Simulation summary

compound & case & method & remark & result \\
\hline
gaseous RuI(CO)2⁺ & singlet, cation of: dicarbonyliodoruthenium & B2GP-PLYP-D3(BJ)//ωB97X-D3(BJ) & - & E(triplet) − E(singlet) 0.50 eV \\
gaseous Zr(NH2)2(NMe2)⁻ & singlet, anion of: diamido(dimethylamido)zirconium & r²SCAN-D4//ωB97X-D3(BJ) & - & E(triplet) − E(singlet) 0.38 eV \\
gaseous AuO⁻ & singlet, anion of: gold monoxide & ωB97M-V//ωB97X-D3(BJ) & - & E(triplet) − E(singlet) 0.26 eV \\
gaseous Ru(CO)2(PMe3) & name: dicarbonyl(trimethylphosphine)ruthenium & B2GP-PLYP-D3(BJ)//ωB97X-D3(BJ) & - & E(triplet) − E(singlet) 0.59 eV \\
gaseous MoMeF4⁺ & singlet, cation of: tetrafluoro(methyl)molybdenum & ωB97M-V//ωB97X-D3(BJ) & a ground state's spin is unsure & E(triplet) − E(singlet) -0.01 eV \\
gaseous HfH2Cl⁻ & singlet, anion of: chlorodihydridohafnium & PBE0-D3(BJ)//ωB97X-D3(BJ) & - & E(triplet) − E(singlet) 0.11 eV \\
gaseous MoO2(OH)⁻ & singlet, anion of: hydroxodioxomolybdenum & ωB97M-V//ωB97X-D3(BJ) & - & E(triplet) − E(singlet) 0.25 eV \\
gaseous W(OH)3⁺ & singlet, cation of: trihydroxotungsten & r²SCAN-D4//ωB97X-D3(BJ) & - & E(triplet) − E(singlet) 0.19 eV \\
gaseous Os(OH)3⁻ & singlet, anion of: trihydroxoosmium & r²SCAN-D4//ωB97X-D3(BJ) & a ground state's spin is unsure & E(triplet) − E(singlet) 0.10 eV; electronic energy of the quintet relative to the singlet 0.30 eV \\
gaseous RuMeCl3 & name: trichloro(methyl)ruthenium & ωB97M-V//ωB97X-D3(BJ) & a ground state's spin is unsure & E(triplet) − E(singlet) 0.10 eV; electronic energy of the quintet relative to the singlet 0.49 eV \\
gaseous Mo(cod)(CO) & name: carbonyl(1,5-cyclooctadiene)molybdenum & r²SCAN-D4//ωB97X-D3(BJ) & - & E(triplet) − E(singlet) 0.15 eV \\
gaseous LaH & name: lanthanum monohydride & ωB97M-V//ωB97X-D3(BJ) & spin-contaminated & E(triplet) − E(singlet) 0.20 eV \\
gaseous WCp(CO)(NO) & name: carbonyl(cyclopentadienyl)(nitrosyl)tungsten & ωB97M-V//ωB97X-D3(BJ) & a ground state's spin is unsure & E(triplet) − E(singlet) 0.04 eV \\
gaseous IrCp(SMe2) & name: (cyclopentadienyl)(dimethyl sulfide)iridium & r²SCAN-D4//ωB97X-D3(BJ) & a ground state's spin is unsure & E(triplet) − E(singlet) 0.14 eV \\
gaseous Hf(MeCp)⁺ & singlet, cation of: (methylcyclopentadienyl)hafnium & r²SCAN-D4//ωB97X-D3(BJ) & a ground state's spin is unsure & E(triplet) − E(singlet) -0.07 eV \\
gaseous IrCl3Br⁺ & singlet, cation of: bromotrichloroiridium & B2GP-PLYP-D3(BJ)//ωB97X-D3(BJ) & - & E(triplet) − E(singlet) 0.44 eV \\
gaseous SbFBr⁻ & singlet, anion of: bromofluoroantimony & B2GP-PLYP-D3(BJ)//ωB97X-D3(BJ) & a ground state's spin is unsure & E(triplet) − E(singlet) 0.01 eV \\
gaseous IrOI & name: iodooxoiridium & B2GP-PLYP-D3(BJ)//ωB97X-D3(BJ) & a ground state's spin is unsure & E(triplet) − E(singlet) 0.04 eV \\
gaseous Zr(MeCp)2Me⁻ & singlet, anion of: methylbis(methylcyclopentadienyl)zirconium & B2GP-PLYP-D3(BJ)//ωB97X-D3(BJ) & a ground state's spin is unsure & E(triplet) − E(singlet) 0.20 eV \\
gaseous Mo(CO)2(NH3) & name: amminedicarbonylmolybdenum & PBE0-D3(BJ)//ωB97X-D3(BJ) & a ground state's spin is unsure & E(triplet) − E(singlet) 0.00 eV \\
gaseous C6F5⁺ & singlet, cation of: pentafluorophenyl radical & ωB97M-V//ωB97X-D3(BJ) & a ground state's spin is unsure; spin-contaminated & E(triplet) − E(singlet) 0.01 eV \\
gaseous Ir(CO)(PF3)⁺ & singlet, cation of: carbonyl(trifluorophosphine)iridium & PBE0-D3(BJ)//ωB97X-D3(BJ) & - & E(triplet) − E(singlet) 0.55 eV \\
gaseous Ir(dmae)2⁺ & singlet, cation of: bis(2-dimethylaminoethoxo)iridium & PBE0-D3(BJ)//ωB97X-D3(BJ) & - & E(triplet) − E(singlet) 0.41 eV \\
gaseous RuOF2 & name: difluorooxoruthenium & B2GP-PLYP-D3(BJ)//ωB97X-D3(BJ) & - & E(triplet) − E(singlet) 0.21 eV \\